DFT results

- germanium (100)-(2×1) surface whose dimers each carry one OH and one H, with OH always on the same side of the row, etch step (*Ge)2(*GeH)Ge(OH) + HF(g) + HF(g) → (*Ge)2(*GeH)GeF + HF(g) + H2O(g) (HF replacing OH, with a second HF as the proton's relay), reactive Ge, pre-reaction bond lengths O 1.80, Ge 2.44, Ge 2.45, Ge 2.52 Å, 1.80 Å bond broken, 1.28 nm² supercell: r2SCAN+rVV10 Ge-F distance at the transition state (a bond that the reaction forms) 1.91 Å, F-H distance at the transition state (a bond that the reaction forms) 0.96 Å, O-H distance at the transition state (a bond that the reaction forms) 0.98 Å, transition-state F-H bond length, shorter of the two bonds broken 1.52 angstrom, transition-state F-H bond length, longer of the two bonds broken 1.78 angstrom, germanium–oxygen separation in the transition state for the bond that breaks 2.19 angstrom